When Pt4Ge3As2Se3 (R3) is calculated with DFT (r2SCAN) (remark: without LO-TO splitting), the top zone-centre optical mode is 275 cm-1.